First-principles data

Formula & Symmetry & Case & Functional & Remark & E$_{surf}$ [J m⁻²] \\
\hline
BaAu3Si & R3m & (11-20) surface, 13.5 Å film & HSE & doubtful: it includes the strain energy of another functional's geometry & 0.71 \\
ordered Hg$_{0.5}$Zn$_{0.5}$S & Pmn2$_{1}$, no. 31 & (1 1 0) slab, t$_{film}$ = 10.6 Å & r²SCAN & - & 0.57 \\
Mg3Rh2NiIn3 & P-62m & (10-10) surface, 13.1 Å film & HSE & doubtful: it includes the strain energy of another functional's geometry & 1.30 \\
dhcp FeH & P63/mmc & (11-20) surface, 5.2 Å film & HISS & doubtful: it includes the strain energy of another functional's geometry & 0.88 \\
In$_{2}$Li$_{3}$ & R-3m, no. 166 & (10-11) slab, t$_{film}$ = 7.8 Å & r²SCAN & doubtful: it includes the strain energy of another functional's geometry & 0.71 \\
LiO$_{3}$ & Imm2, no. 44 & (1 0 0) slab, t$_{film}$ = 4.1 Å & LDA & doubtful: it includes the strain energy of another functional's geometry & 0.48 \\
FeNaO$_{6}$I & P312, no. 149 & (11-20) slab, t$_{film}$ = 5.0 Å & r²SCAN+rVV10 & - & 1.06 \\
VTi$_{4}$Ge$_{3}$ & I4/mcm, no. 140 & (1 0 1) slab, t$_{film}$ = 11.1 Å & LDA & doubtful: it includes the strain energy of another functional's geometry & 2.23 \\
Sr3NiAg & C2/m & (110) surface, 12.0 Å film & MACE-MPA-0 (machine-learned potential) & - & 0.50 \\
CuPdBa$_{2}$P$_{2}$ & P-6m2, no. 187 & (11-20) slab, t$_{film}$ = 8.3 Å & GAM & doubtful: it includes the strain energy of another functional's geometry & 0.56 \\
NbGe & P2$_{1}$3, no. 198 & (0 0 1) slab, t$_{film}$ = 12.7 Å & r²SCAN & - & 1.78 \\
CaNiSiGe2 & I4mm & (100) surface, 8.4 Å film & TM & doubtful: it includes the strain energy of another functional's geometry & 1.10 \\
ordered Cd$_{0.5}$Hg$_{0.5}$S$_{0.5}$Se$_{0.5}$ & P3m1, no. 156 & (11-20) slab, t$_{film}$ = 6.3 Å & GGA-PBEsol & - & 0.27 \\
Hf3VAl2C2 & P3m1 & (11-20) surface, 4.7 Å film & HSE & doubtful: it includes the strain energy of another functional's geometry & 2.40 \\
InAu$_{4}$Sc$_{5}$ & P4/mmm, no. 123 & (1 0 1) slab, t$_{film}$ = 6.6 Å & PET-OMat-S (machine-learned potential) & - & 1.20 \\
ZrSrSe$_{3}$ & Pnma, no. 62 & (0 1 0) slab, t$_{film}$ = 5.9 Å & vdW-DF-cx & doubtful: it includes the strain energy of another functional's geometry & 0.92 \\